Computed values

TaVO5(11-2) surface (P21/c, no. 14), top layer 2 O, then half a plane of O and 2 V, from the bulk band edges by r2SCAN -> electron affinity 6.86 eV